DFT results

According to r2SCAN+rVV10, the reaction Si-O + H2 → Si-H + H-O of one molecule with one Si-O bond in low-density amorphous SiO2 network (at the bond with the lowest transition state found) (remark: barely checked against measurements; the glass is a bond-switching model; probably about 0.2 eV too low, to judge by coupled cluster on molecules) has a reaction barrier measured from the molecule's most stable state beside the bond of 2.08 eV.